| Compound | Space group | Theory | Se–O nearest-neighbor distance [Å] | Tl–O nearest-neighbor distance [Å] | Cs–O nearest-neighbor distance [Å] |
|---|---|---|---|---|---|
| Cs3TlSe2O8 | P-3m1, No. 164 | r2SCAN | 1.63 | 2.77 | 2.91 |